formula  space group  theory  net magnetization [μB/atom]
NaPtSi3  I4mm, #107  r2SCAN meta-GGA  0.0
YPd  Cmcm, #63  r2SCAN meta-GGA  0.0
LiGaGeS4  I-4, #82  r2SCAN+rVV10  0.0
K3Cu3Sb2  R-3m, #166  r2SCAN+rVV10  0.0
CsFe2P2  I4/mmm, #139  r2SCAN+rVV10  0.0
NaCdP  Pnma, #62  HSE06 hybrid DFT  0.0
LiSbS2  Pna21, #33  r2SCAN+rVV10  0.0
KSrGeP2  Fmmm  r2SCAN meta-GGA  0.0
CsCl-type MgPd  Pm-3m  r2SCAN meta-GGA  0.0
NaCaTa2N4  R-3m, #166  r2SCAN+rVV10  0.0
Mo(PO4)N  Cmc21, #36  r2SCAN meta-GGA  0.0
Li3PdAl  R-3m, #166  r2SCAN meta-GGA  0.0